- a-Ta2O5 with 4.7 OH/nm², reaction O-Zr(NMe2)3* + H2O → O-Zr(NMe2)2(OH)* + HNMe2 (co-reactant's ligand exchange; following O-H* + Zr(NMe2)4 → O-Zr(NMe2)3* + HNMe2; the grafted Zr is bonded to two O and one OH of the surface), 1.27 nm² supercell: transition-state theory on rev-vdW-DF2//r2SCAN+rVV10 (remark: r2SCAN+rVV10 missed its lab check on barriers; a higher saddle may lie on the way; one patch of a glass that a learned potential made; the reference surface relaxed to a lower form; the starting fragment isn't quite the equation's) log10 of the rate coefficient in s⁻¹ for crossing the barrier out of the adsorbed state at 300 °C 5.3, log10 of the rate coefficient in s⁻¹ for crossing the barrier out of the adsorbed state at 400 °C 6.4
- amorphous In-Zn oxide (In:Zn = 2:1), Zn atom (bonded to 4 O at 1.89 to 2.00 Å), defect-free, quenched sample 7: HSE06 on r2SCAN geometries (remark: such values missed their lab check; a learned potential made the glass) ⁶⁷Zn NQCC (C_Q) 21.7 MHz
- Ga,V-codoped polar orthorhombic ZrO2 (Pca2₁) with 9.38% Ga and 9.38% V on the cation sites, cell and ions relaxed to zero stress, single Zr26Ga3V3O64 SQS cell: r2SCAN+rVV10 (remark: the polar phase is strongly distorted) effective coordination number of oxygen 2.9, average bond distance of O to its bonded neighbors 2.058 angstrom
- corundum (alumina), C(O) defect, N↑ − N↓ equivalent to 0 μB at q = +2 and 1 μB at q = +1: DD-r2SCAN (remark: it has rearranged away from the named sites; a lower electronic state was found; one charge is never the lowest (negative U); such values missed their lab check) free-to-bound emission linewidth at 0 K (electron capture in charge state +2) 0.99 eV, free-to-bound emission linewidth at 0 K (hole capture in charge state +1) 0.65 eV
- Zn2SnO4 (P4122) with 25% of the Sn sites occupied by Ti (3.1×10²¹ cm⁻³), neutral dopants in a periodic supercell, undoped r2SCAN lattice parameters, without SOC: LAK on r2SCAN geometries (remark: the same calculation in HSE06 missed its lab check) computed shift in bandgap energy from the undoped to the doped crystal (host-like band edges) 0.317 eV
- atomic N adsorbed on GaN(10-10), with one OH on each top Ga and one H on each top N, 1.01 adsorbates per nm²: r2SCAN+rVV10 (remark: at best metastable, as a reacted form is lower in r2SCAN+rVV10; a bond of the surface opens) E_def(surface) 2.47 eV, ΔE_int of the deformed adsorbate and slab -3.56 eV, ΔEc,nl on adsorption (nonlocal dispersion term) -0.11 eV, change in zero-point energy upon adsorption 0.10 eV, highest harmonic vibrational frequency of the adsorbate 1140 cm-1
- polar orthorhombic (Pca21) HfO2 with Sc on 6.25% of the cation sites and compensating vacancies on 1.56% of the O sites, (001) film at -2% biaxial strain, one quasi-random Hf30Sc2O63 cell, uniform polarization reversal with the polar and spacer layers swapping roles: r2SCAN+rVV10 average relative displacement of anions and cations on polarization reversal 0.566 angstrom, average dynamical charge per anion along the switching path -2.02 e
- 4H-silicon carbide, (C(Si)–Cl(C)) defect complex, 4H, charge state 0, S = 1/2, hexagonal C and quasi-cubic Si sites, approximately Cs symmetry: PBEsol on HSE06 geometries combined contribution of all carbon atoms to the net spin magnetisation 0.31 electrons, combined contribution of all chlorine atoms to the net spin magnetisation 0.02 electrons, combined contribution of all silicon atoms to the net spin magnetisation 0.67 electrons
- hexagonal lanthanum oxide in P-3m1, (Hf(La)–V(O)) defect complex, charge -3, spin 1, on the O site with 4 La at a mean 2.39 Å, about Cs symmetry, nucleus: La with 7 O at 2.36 to 2.79 Å, 3.69 Å from the atom with the most spin: DD-PBE0 on HSE06 geometries (remark: the ground state is unsure) Voronoi spin population of the atom 0.140 electrons
- dissociation of adsorbed SiH2Cl2 into adsorbed SiHCl2 and H on CH2CHCH2-precovered Co/Si-terminated CoSi(100) (3.4 CH2CHCH2/nm²), supercell area of 1.17 nm²: rev-vdW-DF2 (remark: this method missed its lab check on clean surfaces' barriers; the layer rearranges into a higher form than its reference, and a lower one may exist) reverse reaction barrier with respect to separately adsorbed products 0.28 eV, apparent activation barrier, referenced to the gas-phase reactant -0.86 eV, ΔΔE_TS (covered − clean, each vs. gas phase) 0.51 eV
- amorphous gallium zinc oxide with an atomic Ga:Zn ratio of 1:2, O atom (neighbours Ga at 1.84 Å (which has 4 O), Zn at 1.89 Å (4 O), Zn at 1.92 Å (4 O); H at 2.26 Å; 2.26 Å from the defect) at interstitial H (charge -1; as H on metal; nearest metals Ga at 1.5 Å, Ga at 2.6 Å, Zn at 2.9 Å, Zn at 3.0 Å and Ga at 3.1 Å): r2SCAN (remark: such values missed their lab check; a learned potential made the glass; usually not the lowest form at this charge; includes a lasting rearrangement of the glass) nuclear quadrupole coupling constant C_Q of ¹⁷O 5.46 MHz, EFG asymmetry parameter η 0.47
- decomposition of Al(CH3)2Cl* to Al(CH3)Cl* + CH3* on CH3-covered Al/Co-terminated CoAl(110) at 6.6 CH3/nm², supercell area of 0.91 nm²: rev-vdW-DF2 (remark: this method missed its lab check on clean surfaces' barriers; the layer rearranges into a higher form than its reference, and a lower one may exist; an adsorbed state may be short-lived; the barrier may be too high, as the path starts above the reactants' lowest state; the saddle has no imaginary mode on a rigid slab) forward activation barrier from the adsorbed reactant 1.00 eV
- rhombohedral perovskite lanthanum aluminate, Si(O) defect: r2SCAN with HSE06 band edges (remark: r2SCAN misplaces the host's 4f levels; the host's gap may be too narrow) E(2+/0) - E_VBM 3.60 eV, E_CBM - E(2+/0) 1.71 eV
- gas-phase ion-pair formation e⁻ + Se(NH2)(NEt2) → Se(NH2)⁻ + NEt2⁺ (rearranged) + e⁻: B2GP-PLYP-D3(BJ)//ωB97X-D3(BJ) (remark: not checked against measurements) 0 K thermochemical limit for the reaction 5.69 eV
- α-cristobalite SiO2(101) with 2.4 OSiMe3 and 2.4 OH per nm², band of the symmetric C-H stretch of CH3 bonded to Si (3 modes per cell) at the reacting site before the step O-H* + HfCl4 → O-HfCl3* + HCl, 1.6 nm² cell: rev-vdW-DF2 (remark: one of several forms of this termination) avg. bond length (stretching bonds) 1.103 angstrom
- a C dangling bond (backed by three Si) with added O near the interface of SiO2 on the polar faces of 4H-SiC, 0.9 Å into the 4H-SiC from interface 2, the C face, (000-1), of 4H-SiC against SiO2: HSE06 (remark: one site in one model; the site was built around H, so may be tight; a lower structure may be missing; not checked against measurements) binding energy Eb referenced to an isolated O atom, positive for a bound state, with the defect charge unchanged at +1 4.42 eV, binding energy Eb referenced to an isolated O atom, positive for a bound state, with the defect charge unchanged at 0 3.76 eV, Eb(O) (free-atom reference, EF = EV of 4H-SiC, positive if bound) 4.28 eV, BE w.r.t. free O atom (positive = bound, midgap EF in 4H-SiC) 3.76 eV
- reaction WH2Cp2(g) + 13 O2(g) → W(s) + 10 CO2(g) + 6 H2O(g): optB88-vdW//rev-vdW-DF2 (remark: this method missed its lab check, putting depositions too far uphill) ΔE_elec of reaction -55.44 eV, reaction free energy at 200 °C with each gas at 1 bar -56.08 eV, reaction free energy at 300 °C with each gas at 1 bar -56.32 eV, reaction free energy at 400 °C with each gas at 1 bar -56.57 eV
- purple plague in Fm-3m, free-standing (100) slab, 1.7 nm thick,, 11 atomic layers, Al-terminated on both sides, T = 300 K, transport along [001]: PBEsol on rescaled r2SCAN geometries (remark: not checked against measurements) ballistic-limit G/W (chemical potential shift Δμ = -0.2 eV) 18.1 G₀/nm, ballistic-limit G/W (chemical potential shift Δμ = -0.1 eV) 18.4 G₀/nm, ballistic-limit G/W (chemical potential shift Δμ = +0.1 eV) 16.4 G₀/nm, ballistic-limit G/W (chemical potential shift Δμ = +0.2 eV) 16.0 G₀/nm
- rhodium silicide in Pnma, Ta diffusion via vacancies, substitutional on the Rh site, paired with a Rh vacancy, b < a < c setting, chemical potentials limited by the elemental phases or spontaneous vacancy formation, competing compounds neglected: RPBE on r2SCAN geometries (remark: the same calculation in r2SCAN missed its lab check; may not be converged with the cell's size; an upper bound; diffusion in real samples may be far faster) diffusion activation energy at the equilibrium vacancy concentration under Rh-rich conditions 5.03 eV, diffusion activation energy at the equilibrium vacancy concentration under Si-rich conditions 3.45 eV
- amorphous In-Zn oxide (In:Zn = 5:1), Zn atom (bonded to 5 O; 3.00 Å from the defect) at an O vacancy (charge +2; the missing O was bonded to 2 In and 1 Zn; nearest metals Zn at 2.3 Å, In at 2.3 Å, In at 2.5 Å, Zn at 3.0 Å and Zn at 3.1 Å): r2SCAN (remark: such values missed their lab check; a learned potential made the glass) ⁶⁷Zn NQCC (C_Q) -17.5 MHz, EFG asymmetry parameter η 0.50
- amorphous GeSe2 network, reaction Se-Se + H2S → Se-SH + H-Se of one molecule with one Se-Se bond, at one 2.34 Å bond picked for a low transition state and for a low product, with the attacked Se bonded to 1 Se and 1 Ge, and the leaving Se to 1 Se and 1 Ge at an angle of 101° to the bond: r2SCAN on r2SCAN+rVV10 geometries (remark: the same calculation in r2SCAN+rVV10 missed its lab check on reaction energies; a learned potential made the glass; counted from a lower form of the glass) reaction energy ΔE referenced to the isolated molecule and the bare glass, negative if favorable 0.22 eV
- m-zirconia, (Ta(Zr)–O(i)) defect complex, charge 0, spin 1/2, about C1 symmetry, nucleus: Zr with 8 O at 2.08 to 2.36 Å, 2.11 Å from the atom with the most spin: DD-PBE0 on HSE06 geometries (remark: this charge is never the stable one) ⁹¹Zr quadrupole coupling constant CQ 26.3 MHz, Voronoi spin population of the atom -0.017 electrons
- F/NiAl(100) adlayer system with atomic F on the Al termination, supercell area of 1.0 nm²: rev-vdW-DF2 (remark: not checked against measurements) average formation energy per adsorbate at a coverage of 1.0 nm⁻², relative to gas-phase F2 -4.85 eV, average formation energy per adsorbate at a coverage of 4.0 nm⁻², relative to gas-phase F2 -4.79 eV, average formation energy per adsorbate at a coverage of 6.0 nm⁻², relative to gas-phase F2 -4.76 eV, average formation energy per adsorbate at a coverage of 8.0 nm⁻², relative to gas-phase F2 -4.73 eV, average formation energy per adsorbate at a coverage of 10.0 nm⁻², relative to gas-phase F2 -4.72 eV, average formation energy per adsorbate at a coverage of 12.1 nm⁻², relative to gas-phase F2 -4.68 eV
- β-gallium oxide, (Li(Ga)–Li(i)) defect complex, charge -1, on the Ga site with 6 O at 1.94 to 2.08 Å, atom: O with 2 Ga at 1.79 Å and 1 Li at 1.83 Å, 1.8 Å from the defect: HSE06 ΔSCF on r2SCAN geometries (remark: such values missed their lab check) O 1s BE shift referenced to the same crystallographic site in the pristine host -1.30 eV, O 1s XPS chemical shift vs. the mean of all oxygen sites in the defect-free crystal -1.17 eV